1. clean Cu(111), reaction Hf(NMe2)4 → C8H23HfN4* + H* (by C-H scission; Hf(NMe2)4 = tetrakis(dimethylamido)hafnium) at a full inhibitor layer of CF3COOH (bound by CF3COOH → C2O2F3* + ½ H2; 6.1 per nm²), less one molecule per cell,, simulation cell cross-section 1.48 nm²: r2SCAN+rVV10 q_Bader of the reacting Cu atom at the transition state 0.06 e, q_Bader of the reacting C atom at the transition state 0.62 e, q_Bader of the reacting H atom at the transition state -0.17 e